Computed values

Compound  Space group  Method  Result
MgGa2Ge2O8  P21/c  r2SCAN, averaged at 300 K  mean hole mass 5.46 mₑ
Sr4GeP4  P-43n  r2SCAN+rVV10  net magnetic moment 0.0 μB per atom